First-principles data

When the product complex (PC) for the abstraction NbI5(g) + CH3(g) → NbI4(g) + CH3I(g) (doublet state) is calculated with r2SCAN-D4//ωB97X-D3(BJ) (remark: not checked against measurements), the H(298 K) − ΣH(free reactants, 298 K) is -98.2 kJ/mol. We ran r2SCAN+rVV10 on rutile-phase TiO2 with 1 substitutional Ge on the Ti sublattice per 8-formula-unit supercell ((110) thin film, -2% in-plane biaxial strain, C2/m structure, parent rutile axes a ≤ b) (remark: not checked against measurements; for one orientation of the dopants) and found that its a is 4.549 Å, its lattice constant b is 4.549 Å, its unit-cell edge length c is 2.886 Å, its V/Z is 29.83 Å³ and its largest deviation of α, β or γ from 90° is 2.1 degrees. We ran HSE06 + transition-state theory with r2SCAN prefactors on interstitial hydrogen in amorphous InGaZnO4 (168-atom cell, configuration 5) (remark: a learned potential made the glass; the activation energy is too high, to judge by measurements) and found that its lg(D / cm² s⁻¹) at 100 °C, Fermi level at EC, with trapping at charge -1 is -17.7, its lg(D / cm² s⁻¹) at 200 °C, Fermi level at EC, with trapping at charge -1 is -14.4, its lg(D / cm² s⁻¹) at 300 °C, Fermi level at EC, with trapping at charge -1 is -12.3 and its lg(D / cm² s⁻¹) at 400 °C, Fermi level at EC, with trapping at charge -1 is -10.7. When a free pair of neutral oxygen atoms (lowest-energy state found, with respect to the isolated atoms) is calculated with scalar-relativistic Hartree-Fock (remark: not checked against measurements), the pair interaction energy at an interatomic distance of 0.07 Å is 8414.3 eV, the pair interaction energy at an interatomic distance of 0.1 Å is 5025.3 eV, the pair interaction energy at an interatomic distance of 0.125 Å is 3526.7 eV, the pair interaction energy at an interatomic distance of 0.15 Å is 2584.2 eV, the pair interaction energy at an interatomic distance of 0.2 Å is 1526.1 eV and the pair interaction energy at an interatomic distance of 0.25 Å is 995.6 eV. When an O atom (bonded to 2 Si at 1.70 to 1.72 Å and 1 Hf at 2.47 Å; 0.2 Å into the amorphous HfSiO4 from the interface) in a stack of HfSiO4 on Si(001) is calculated with HSE06 (remark: one small model of the interface), the net charge on O from ground-state IAO population analysis is -0.87 e. We ran RPBE on a Ge dangling bond with three Ge back-bonds in the near-interface region of Ge(001) covered by GeO2 (0.9 Å into the Ge from interface 1, total charge 0, reaction: Ge• + H2 → Ge-H + H) (remark: one path at one site in one model; not checked against measurements) and found that its Ea (forward) is 1.72 eV. When an O atom (bonded to 2 In and 1 Zn; 3.25 Å from the defect) at interstitial H (charge -1; as a hydroxyl; nearest metals Zn at 2.4 Å, Zn at 2.4 Å, Ga at 2.5 Å, Zn at 2.6 Å and Ga at 2.8 Å) in a-InGaZnO (In:Ga:Zn = 4:2:3) is calculated with r2SCAN (remark: such values missed their lab check; a learned potential made the glass; it may ionize in a larger cell; metals trap two of the electrons, and in HSE06 such forms are almost never as stable as charge +1), the ¹⁷O QCC (C_Q) is 4.03 MHz and the η (EFG) is 0.69. When gaseous InBr (name: indium monobromide) is calculated with ωB97M-V//ωB97X-D3(BJ) (remark: not checked against measurements), the VIE is 9.21 eV, the IP_ad is 9.21 eV, the EA_v is 0.41 eV, the electron affinity E(optimized neutral) − E(optimized anion) is 0.54 eV and the vertical photodetachment energy of the anion is 0.60 eV. When β-Si3N4 (10-10) with surface densities of 4.5 nm⁻² for NH2 and 4.5 nm⁻² for NH is calculated with PBEsol ΔSCF on r2SCAN+rVV10 geometries (remark: its lab check passed, but had no case like this), the Si 2p3/2 core-level binding energy of an interior atom about 4 Å below the surface (relative to vacuum, calibrated against one experimental peak) is 105.45 eV and the N 1s core-level binding energy of an interior atom about 4 Å below the surface (relative to vacuum, calibrated against one experimental peak) is 401.47 eV. When the gas-phase reaction CF3CHCHC(CF3)O → CF2CCHC(CF3)O + HF is calculated with ωB97M(2)//PBE0-D3(BJ) (remark: not checked against measurements), the reaction enthalpy at 298 K is 194.9 kJ/mol. When F trapped at a vacancy in Pt (Fm-3m) (F next to 12 Pt, including the vacancy's formation, F taken from HF with release of H2) is calculated with r2SCAN+rVV10 on rescaled r2SCAN geometries (remark: not checked against measurements; run without spin, though r2SCAN would give the crystal moments), the heat of solution without zero-point correction is 3.07 eV and the solution energy including r2SCAN zero-point energy is 2.98 eV. When c-Si (Fd-3m) at a substitutional B doping level of 3.9×10²⁰ cm⁻³ (atomic fraction 0.781%) (periodic neutral impurities, r2SCAN lattice of the undoped host, spin-orbit coupling neglected) is calculated with r2SCAN (remark: the same calculation in HSE06 missed its lab check), the theoretical doping-induced band gap change between the host-like band edges is -0.010 eV.